Calculated properties

Ba2Pb3O8 (C2/m) | a thermal average over PBEsol's bands (fitted to HSE06's) | electron conductivity mass m*c from the HSE06 band structure 0.424 mₑ
LaMg2Bi2 (P-3m1) | DFT-r2SCAN | average interband ε2 from 800 to 2500 nm 7.0 | volume-normalized absorption cross-section of a small spherical particle in water, averaged over λ = 700–1350 nm 7.09 μm² per μm³ | volume-normalized absorption cross-section of a small spherical particle in water, averaged over λ = 400–700 nm 10.4 μm² per μm³
rhombohedral YScS2 (R-3m, rhombohedral) | DFT-PBEsol | average volume per atom 18.7 Å^3/atom
triclinic ZnNi3B4O10 (P1, triclinic) | r²SCAN+U | frequency of the lowest-lying optic mode at the zone centre 70 cm⁻¹
RbZn4P3 (P4/mmm) | strained cells' levels (r²SCAN, without spin-orbit coupling) | deformation potential constant E1 for electrons 6.1 eV
monoclinic MgBi2 (C2/m, monoclinic) | r²SCAN+rVV10 | median-to-maximum ratio of the plasma frequencies along the three principal axes 0.62 | total solar absorptance of a smooth, flat surface 32 % | visible light transmission (VLT) at 200 nm film thickness 0.00 % | −ε′/ε″ (555 nm) 0.33 | 555 nm reflectivity 67 % | difference in reflectivity between polarization directions at a wavelength of 555 nm 21 points
orthorhombic CaMgCu10 (Pmmm, orthorhombic) | DFT-r2SCAN | D_calc 6.85 g cm⁻³ | energy relative to the most stable decomposition products 28 meV per atom | energy of cohesion 3.62 eV atom⁻¹ | DOS(EF) 0.31 per eV per atom
(010)-oriented monoclinic SrLaZnRuO6 surface (Pc, monoclinic) | DFT-r2SCAN | VBM depth below vacuum 5.21 eV
Lu4Ru7Ge6 (Im-3m) | r²SCAN, from the optical spectrum | intraband plasma energy ħω_p 2.29 eV
orthorhombic KNaMnO2 (Cccm, orthorhombic) | Boltzmann equation in r²SCAN+U (remark: without scattering by spins) | lattice thermal conductivity anisotropy κ_max/κ_min at 300 K (r2SCAN+U, BTE) 1.44 | lattice thermal conductivity along the least conductive direction at 300 K (BTE, r2SCAN+U) 1.43 W m⁻¹ K⁻¹ | average lattice thermal conductivity at 300 K (r2SCAN+U) 1.65 W m⁻¹ K⁻¹
trigonal Ti8In4BN3 (P-3m1, trigonal) | DFT-r2SCAN | enthalpy of formation -1.02 eV atom⁻¹
Ba4Zr3TiO12 (P4/mmm) | HSE06, of the electrons alone, at long wavelengths | refractive index n 2.118 | Δn 0.004